Calculated properties

| crystal | system | theory | electron affinity (EA) [eV] |
|---|---|---|---|
| molybdenum disulfide | two-dimensional structure, -1% uniaxial strain along a shortest lattice vector | r²SCAN | 4.30 |